Calculated properties

ωB97X-D3(BJ) predicts that gaseous SiF3(OSiMe3)⁻ (doublet, anion of: trifluoro(trimethylsiloxy)silane) (remark: the ion is at best metastable) has a largest F-Si-O angle (at the central atom) of 105 degrees.